{"formula": "interstitial H near the interface of amorphous HfO2 on amorphous In2O3", "case": "0.6 Å into the amorphous In2O3 from interface 1, bonded to 1 O at charge +1, bonded to 2 Hf + 1 In at charge -1", "xc": "DFT-HSE06", "remark": "one site in one model; a metastable level; this method missed its lab check; includes rebonding", "mass-weighted displacement ΔQ between the charge states (0/-1) [amu^½ Å]": 20.6}
{"formula": "a single Co adatom on Pt(111) with a quarter monolayer of S", "xc": "r2SCAN+rVV10", "remark": "the added element's arrangement is assumed", "distance to the nearest Pt atom (at the easiest hop's saddle) [Å]": 2.37, "height above the clean surface's outermost atom (at the easiest hop's saddle) [Å]": 0.36, "Bader charge (at the easiest hop's saddle) [e]": 0.69, "magnitude of its Hirshfeld spin moment (at the easiest hop's saddle) [μB]": 2.23}